According to r²SCAN with half a core hole, an O atom (neighbours Ga at 1.82 Å (which has 4 O), In at 2.11 Å (5 O), In at 2.12 Å (6 O); 2.75 Å from the defect) at an O vacancy (charge +2; the missing O was bonded to 1 In and 2 Ga; nearest metals In at 2.2 Å, Ga at 2.4 Å, Ga at 3.2 Å, In at 3.7 Å and Ga at 3.8 Å) in a-InGaZnO (In:Ga:Zn = 3:2:1) (remark: such values missed their lab check; a learned potential made the glass) has an O K-edge NEXAFS onset shift referenced to the same atom without the defect of 0.28 eV and an O K-edge absorption centroid shift relative to the same atom without the defect of -0.16 eV.
At the r²SCAN+rVV10 level, the band of the skeletal bend at CH bonded to two C and Pt (mixed with the skeletal bend at C bonded to three C and Pt; one mode per cell) at the reacting site after the step Pt(MeCp)Me3 → C9H15Pt* + H* (Pt(MeCp)Me3 dissociates at a C-H bond of the ring's methyl) on Ir(111) + 1/4 ML O (fcc hollows, 2×2) (1.0 nm² cell) (remark: not checked against measurements; the product may have lower forms) shows an infrared band strength per cell for out-of-plane polarisation of 4.8 km/mol.
According to HSE06, oxygen interstitial in melt-quenched amorphous InGaZnO<sub>4</sub> (3 K/ps) (mean over sites) (remark: a learned potential made the glass; not checked against measurements; it may sooner change its charge at most sites; a lower hop is often missed) has a lowest single-hop barrier (charge 0, the O-O bond passes to another pair of O) of 1.33 eV.
According to transition-state theory on HSE06-D3(BJ)//r²SCAN+rVV10, the etch step (*Si)2(*SiCl)SiCl + H2O(g) → (*Si)2SiCl(OH) + *SiHCl (H2O breaking the Si-Si dimer bond) on Cl/Si(100)-(2×1) with Cl-Si-Si-Cl dimers (1.18 nm² cell) (remark: r2SCAN+rVV10 missed its lab check on barriers) has a log10 of the rate constant in s⁻¹ for reaction from the adsorbed state at 25 °C of -12.3, a log10 of the rate constant in s⁻¹ for reaction from the adsorbed state at 250 °C of -1.7 and a log10 of the rate constant in s⁻¹ for reaction from the adsorbed state at 600 °C of 3.8.
According to HSE06, a Cl interstitial defect (Cl<sub>i</sub>) in Ga<sub>3</sub>AlP<sub>4</sub> (P-43m) (an ordered alloy) (remark: a lower state may be missing; this method missed its lab check) has a highest stable charge state of 1 e and a lowest thermodynamically stable charge state of -1 e.
At the r²SCAN + harmonic transition-state theory level, oxygen vacancy (V_O) close to the interface between amorphous ZrO<sub>2</sub> and amorphous Al<sub>2</sub>O<sub>3</sub> (5.4 Å into the amorphous ZrO2 from interface 1, total charge +2, reaction: H in the O vacancy + H on a nearby anion → the vacancy + H2) (remark: one path at one site in one model; only H's modes are counted; no tunnelling; not checked against measurements) shows a forward H/D kinetic isotope effect at 125 °C of 3.5, a forward H/D kinetic isotope effect at 400 °C of 2.2, a ratio of reverse rate constants for H and D, k<sub>r</sub>(H)/k<sub>r</sub>(D), at 125 °C of 2.7 and a ratio of reverse rate constants for H and D, k<sub>r</sub>(H)/k<sub>r</sub>(D), at 400 °C of 2.2.
At the optB86b-vdW on r²SCAN geometries level, Zr migration by the vacancy mechanism in Ti3SiC2 (P63/mmc) (on Si's site, paired with a vacancy of Si) (remark: not checked against measurements) shows a solute–vacancy binding energy (positive = attractive) of -0.07 eV.
According to LDA, B1-phase AlN with Ca occupying 16.7% and Sn occupying 16.7% of cation sites (stress-free, one quasi-random Al32Ca8Sn8N48 cell) (remark: not checked against measurements) has an a lattice parameter of 4.271 angstrom.
At the RPBE level, a germanium dangling bond back-bonded to three germanium atoms near the interface of Al<sub>2</sub>O<sub>3</sub> with Ge(001) (0.7 Å into the Ge from interface 1, the upper (001) face of Ge against Al2O3, total charge 0, reaction: Ge-H + H2O → Ge-OH + H2) (remark: one path at one site in one model; an end point may not be fully relaxed; more than one step, with one saddle converged; the path dips below its start; not checked against measurements) shows a barrier for the forward reaction of 1.10 eV.
At the rev-vdW-DF2 level, an ordered monolayer of the thiol C11H22S (R-SH → RS* + H*, R = undec-10-enyl, H* on a surface anion) on bare SnO<sub>2</sub>(110) in the rutile structure (4.66 molecules per nm², 2 per cell) (remark: not checked against measurements; sensitive to the slab's thickness) shows an average reaction energy per adsorbate (uncoated surface and gas as reference, negative = favourable) of -2.04 eV and a grafting energy per unit area from the vapour onto the ungrafted surface (negative = favourable) of -9.5 eV/nm².
According to r²SCAN+rVV10 on rescaled r²SCAN geometries, O trapped at a vacancy of Ru in RuTi (Pm-3m) (O next to 1 Ru and 4 Ti, including the vacancy's formation, O taken from H2O with release of H2, removed Ru referred to the pure element) (remark: not checked against measurements) has a heat of solution without zero-point correction of 1.22 eV and a solution energy with zero-point vibrational energy (ZPVE) evaluated at the r2SCAN level of 1.01 eV.
According to r²SCAN with semicore states, a Zn atom (bonded to 4 O at 1.86 to 2.05 Å) in a-InGaZnO (In:Ga:Zn = 2:3:1) (defect-free, quenched sample 5) (remark: such values missed their lab check; a learned potential made the glass) has a ⁶⁷Zn quadrupolar coupling constant C_Q of 26.4 MHz.